{"formula": "Pb2STe", "sg": "R-3m", "case": "at 2 GPa", "xc": "HSE", "computed band gap [eV]": 0.83}
{"formula": "Ce4Mn4SiGe3", "sg": "I4mm, no. 107", "case": "under an applied pressure of 15 GPa", "xc": "HSE", "computed band gap [eV]": 0.00}
{"formula": "Nb3Au", "sg": "Pm-3n, no. 223", "case": "biaxially strained by +1% in the (110) plane, cell otherwise fixed", "experiment": "unstrained Nb3Au (A15, Pm-3n): band gap 0 eV (a metal, no gap)", "xc": "HSE", "computed band gap [eV]": 0.00}
{"formula": "zinc telluride (ZnTe)", "sg": "P6_422, no. 181", "case": "-2.4% biaxial strain parallel to (11-20)", "experiment": "unstrained ZnTe (cubic, F-43m): band gap 2.28 eV (300 K, direct)", "xc": "HSE", "computed band gap [eV]": 1.24}